{"compound": "tetragonal WRu2Pd", "space_group": "P4/mmm, no. 123", "method": "PBEsol", "mean density of states in a window of roughly ±0.2 eV centred on E_F [states/eV per atom]": 0.531, "Fermi velocity averaged over the Fermi surface [10⁵ m/s]": 5.235, "Voigt–Reuss–Hill shear modulus [GPa]": 181.0, "polycrystalline Young's modulus (Hill) [GPa]": 456.1, "elastic stiffness c11 [GPa]": 505.2, "elastic stiffness c12 [GPa]": 192.7}
{"compound": "CaCu2Zn2", "space_group": "I4/mmm", "method": "r²SCAN+SOC", "mean density of states in a window of roughly ±0.2 eV centred on E_F [states/eV per atom]": 0.396}
{"compound": "hexagonal vanadium mononitride (VN)", "space_group": "P-62m, no. 189", "system": "at the lattice parameters of TiN", "method": "HSE06", "mean density of states in a window of roughly ±0.2 eV centred on E_F [states/eV per atom]": 0.230}
{"compound": "rhombohedral BaRh2Sn", "space_group": "R-3m, no. 166", "system": "[0001] axis strained uniaxially by -1.5%", "method": "HSE12s", "mean density of states in a window of roughly ±0.2 eV centred on E_F [states/eV per atom]": 0.336, "Fermi velocity averaged over the Fermi surface [10⁵ m/s]": 6.658, "strain energy [meV atom⁻¹]": 1.115, "σ (uniaxial, tension positive) [GPa]": -1.169}